Computed values

- monoclinic HfO2 in P21/c, Al on Hf's site next to Sc on Hf's site, charge -1, spin 1/2, about C1 symmetry, nucleus: Hf with 7 O at 2.03 to 2.28 Å, 3.68 Å from the atom with the most spin: HSE06 hybrid DFT (remark: this charge is never the stable one; the isotropic part lacks core polarization) principal ¹⁷⁷Hf hyperfine value (smallest in size) -1.26 MHz, principal ¹⁷⁷Hf hyperfine value (middle in size) -3.95 MHz, principal ¹⁷⁷Hf hyperfine value (largest in size) -4.26 MHz